Calculated properties

compound & symmetry & theory & result & measured \\
\hline
tetragonal ZnIn$_{2}$SnP$_{4}$ (zinc indium tin phosphide) & I$\bar{4}$ & r²SCANh & high-frequency dielectric constant 9.40; lowest optical phonon frequency at Γ 78 cm-1; maximum zone-center phonon frequency with LO-TO splitting 362 cm-1 & - \\
hexagonal BaYZn$_{3}$GaO$_{7}$ & P6$_{3}$mc & DFT-r2SCAN & high-frequency dielectric constant 3.77; lowest optical phonon frequency at Γ -63 cm-1; maximum zone-center phonon frequency with LO-TO splitting 685 cm-1 & - \\
θ-Al$_{2}$O$_{3}$ & - & DFT-r2SCAN & high-frequency dielectric constant 2.97; lowest optical phonon frequency at Γ 198 cm-1; maximum zone-center phonon frequency with LO-TO splitting 961 cm-1; mean wavenumber of the polar vibrational modes 427 cm-1 & Al2O3 (phase not stated): electronic permittivity = 3.13 \\
tetragonal YPO$_{4}$ & - & r²SCAN0 & high-frequency dielectric constant 2.91; lowest optical phonon frequency at Γ 122 cm-1; maximum zone-center phonon frequency with LO-TO splitting 1229 cm-1 & - \\